First-principles data

r2SCAN+rVV10 predicts that Ca3Cu6Sn5 (Immm) has a shear modulus μ of 40 GPa and an elastic modulus of 103 GPa.
DFT-r2SCAN predicts that a (101) slab of NaBaBO3 (C2/m) has a surface energy of 0.7 J/m^2.
DFT-HSE06 gives Ba3SrNb2O9 (P63/m) an E_f of -3.0 eV per atom.
DFT-r2SCAN predicts that AgCuHgGeTe4 (I-4) has a ρ_calc of 6.51 g/cm3, an energy relative to competing phases of -1 meV atom⁻¹ and a N(EF) of 0.00 per eV per atom.
r2SCAN+rVV10 predicts that Zr5Ga2C3 (R-3m) has a bulk modulus K of 150 GPa.
DFT-r2SCAN gives Ni3PtSi4 (P21/m) an average volume per atom of 13 Å³ per atom.
r2SCAN+rVV10 gives RbCr3O8 (C2/m) a maximum atomic magnetic moment μ_max of 2.21 Bohr magnetons, a μ_0M_s of 0.00 T and an energy by which FM order is favored over the best competing order of -11 meV per magnetic atom.
r2SCAN+D4 gives TaSe5 (Cmcm) a calculated bandgap energy of 0.0 eV.
DFT-r2SCAN gives K3GaS3 (P21/c) an E_f of -1.3 eV per atom.
the study of a defect (r2SCAN+rVV10, against HSE06's band edges) predicts that the Ti_Si defect in Ag2CdSiTeSe3 (Cm) has a defect formation energy for a midgap Fermi level, minimized over the allowed atomic chemical potentials of 0.71 eV.
DFT-r2SCAN predicts that sodium metaantimonite (NaSbO2) (C2/c) has a shear modulus μ of 22 GPa and an elastic modulus of 55 GPa.
r2SCAN+U, at the ground state's structure gives GdB2O4(OH) (P21/c) a Ce(III) 5d level depth below EC (est.) of 0.73 eV.
DFT-HSE06 gives La24BiTi7O48 (Cm) a ρ_calc of 5.97 g/cm3 and an energy relative to competing phases of 65 meV atom⁻¹.
DFT-r2SCAN predicts that Fe2Co2Al (I4/mmm) has an E_f of -0.3 eV per atom.
r2SCAN+rVV10 gives Cs2YbCl4 (I4/mmm) a shear modulus μ of 9 GPa and an elastic modulus of 25 GPa.
r2SCAN+rVV10 predicts that Ag2MgSiS4 (I-42m) has a bulk modulus K of 67 GPa.